{"compound": "Au₄SbSr", "space_group": "F-43m", "method": "mBEEF", "formation energy [eV/atom]": -0.47}
{"compound": "CTa₄", "space_group": "I4₁/amd", "method": "PET-OMAD-S (machine-learned potential)", "formation energy [eV/atom]": -0.09}
{"compound": "Rh₃TiY₂", "space_group": "P4/mmm", "method": "hybrid DFT (HSE06)", "remark": "doubtful: it includes the strain energy of another functional's geometry", "formation energy [eV/atom]": -0.95}
{"compound": "Co₂Ge₂Sn", "space_group": "P-3m1", "method": "DFT (LDA)", "formation energy [eV/atom]": -0.01}